Formula & Functional & Result \\
\hline
cubic MgAu (110)/rhombohedral InF3 (0001) interface & r²SCAN+rVV10 & shortest nearest-neighbor distance across the interface 1.86 angstrom; interface dipole -0.737 eV \\
tetragonal TiAl3 (112)/trigonal GeO2 (10-10) interface & r²SCAN+rVV10 & shortest nearest-neighbor distance across the interface 1.84 angstrom \\
cubic HoHg (111)/monoclinic CaGa4O7 (20-1) interface & r²SCAN+rVV10 & shortest nearest-neighbor distance across the interface 2.16 angstrom; interface dipole -0.347 eV \\
orthorhombic Cu3Sn (001)/cubic ZnSe (100) interface & r²SCAN+rVV10 & shortest nearest-neighbor distance across the interface 2.43 angstrom; interface dipole -0.242 eV \\
Cmcm CaAg(010) on R-3m Bi2Se3(0001) & r²SCAN+rVV10 & shortest nearest-neighbor distance across the interface 2.56 angstrom; interface dipole -2.33 eV \\
cubic Pt (100)/cubic SrTiO3 (100) interface & r²SCAN+rVV10 & shortest nearest-neighbor distance across the interface 2.14 angstrom; interface dipole 1.41 eV \\
cubic ScAl3 (110)/cubic CdS (110) interface & r²SCAN+rVV10 & shortest nearest-neighbor distance across the interface 2.59 angstrom; interface dipole -0.979 eV \\
P63/mmc AgAlO2(11-20) on Pnna BiTaO4(100) & r²SCAN+rVV10 & shortest nearest-neighbor distance across the interface 1.84 angstrom \\
trigonal PtSe2 (0001)/cubic BP (111)B interface & r²SCAN+rVV10 & shortest nearest-neighbor distance across the interface 3.17 angstrom; interface dipole -0.687 eV \\
Fm-3m Au(111) on Fm-3m SrCl2(111) & r²SCAN+rVV10 & shortest nearest-neighbor distance across the interface 2.92 angstrom; interface dipole 0.555 eV \\
P42/mnm IrO2(100) on Fd-3m La2Zr2O7(110) & r²SCAN+rVV10 & shortest nearest-neighbor distance across the interface 1.96 angstrom; interface dipole 1.60 eV \\
P-3m1 PtTe2(0001) on C2/c SrSiO3(11-1) & r²SCAN+rVV10 & shortest nearest-neighbor distance across the interface 2.54 angstrom; interface dipole 0.155 eV \\
cubic Ag (100)/tetragonal NaMgAs (001) interface & r²SCAN+rVV10 & shortest nearest-neighbor distance across the interface 2.68 angstrom; interface dipole 2.19 eV \\
cubic K (100)/orthorhombic GeAsSe (001) interface & r²SCAN+rVV10 & shortest nearest-neighbor distance across the interface 3.22 angstrom; interface dipole -2.03 eV \\
cubic Rh (100)/tetragonal Sr3Ti2O7 (001) interface & r²SCAN+rVV10 & shortest nearest-neighbor distance across the interface 2.18 angstrom; interface dipole 3.21 eV \\
tetragonal Zr9S2 (001)/tetragonal Ca2ZnN2 (001) interface & r²SCAN+rVV10 & shortest nearest-neighbor distance across the interface 2.03 angstrom; interface dipole 2.31 eV \\
Pm-3m ScRh3(111) on P63/mmc AgCoO2(0001) & r²SCAN+rVV10 & shortest nearest-neighbor distance across the interface 2.68 angstrom; interface dipole 0.311 eV \\
orthorhombic NiB (010)/hexagonal CdS (10-10) interface & r²SCAN+rVV10 & shortest nearest-neighbor distance across the interface 2.31 angstrom; interface dipole 0.0245 eV \\
R-3m PtCoO2(0001) on Amm2 BaTiO3(100), fit 2 & r²SCAN+rVV10 & shortest nearest-neighbor distance across the interface 2.06 angstrom; interface dipole 1.22 eV \\
P6422 TaSi2(0001) on Cmc21 BaMgF4(010), fit 2 & r²SCAN+rVV10 & shortest nearest-neighbor distance across the interface 2.19 angstrom; interface dipole 1.44 eV \\
cubic Au (111)/trigonal SrZn2As2 (10-11) interface & r²SCAN+rVV10 & shortest nearest-neighbor distance across the interface 2.56 angstrom; interface dipole 1.70 eV \\
cubic Cu (111)/monoclinic Y2SiO5 (20-1) interface & r²SCAN+rVV10 & shortest nearest-neighbor distance across the interface 1.97 angstrom; interface dipole 1.48 eV \\
cubic Ta (110)/rhombohedral LiTaO3 (11-20) interface & r²SCAN+rVV10 & shortest nearest-neighbor distance across the interface 2.08 angstrom; interface dipole 0.865 eV \\
hexagonal Mg (0001)/cubic BaS (100) interface & r²SCAN+rVV10 & shortest nearest-neighbor distance across the interface 2.61 angstrom; interface dipole 1.51 eV \\
P4/mmm TiAlN2(001) [rock salt (100)] on P213 RuSi(100) & r²SCAN+rVV10 & shortest nearest-neighbor distance across the interface 2.13 angstrom; interface dipole -2.98 eV \\
tetragonal In (101)/monoclinic ScAl3N4 (010) [wurtzite (11-20)] interface & r²SCAN+rVV10 & shortest nearest-neighbor distance across the interface 2.25 angstrom; interface dipole 1.12 eV \\
orthorhombic NbB (010)/orthorhombic Ca2SnO4 (101) interface & r²SCAN+rVV10 & shortest nearest-neighbor distance across the interface 2.01 angstrom; interface dipole 1.97 eV \\
cubic Ag (110)/tetragonal CdAs2 (110) interface & r²SCAN+rVV10 & shortest nearest-neighbor distance across the interface 2.64 angstrom; interface dipole 0.435 eV \\
cubic LaTe (100)/orthorhombic AlInN2 (010) [wurtzite (10-10)] interface & r²SCAN+rVV10 & shortest nearest-neighbor distance across the interface 2.41 angstrom; interface dipole -1.46 eV \\
Im-3m Ta(100) on Pmc21 AlInN2(010) [wurtzite (10-10)] & r²SCAN+rVV10 & shortest nearest-neighbor distance across the interface 2.02 angstrom; interface dipole 0.237 eV \\
cubic Cu (100)/hexagonal Li3N (10-10) interface, fit 2 & r²SCAN+rVV10 & shortest nearest-neighbor distance across the interface 2.08 angstrom; interface dipole 2.13 eV \\
orthorhombic PdSi (101)/monoclinic Lu2SiO5 (20-1) interface & r²SCAN+rVV10 & shortest nearest-neighbor distance across the interface 1.69 angstrom; interface dipole 1.20 eV \\